Simulation summary

At the MACE-MPA-0 (machine-learned potential) level, Rh2Cu3 [R-3m] shows a mean atomic volume of 13.9 Å³/atom.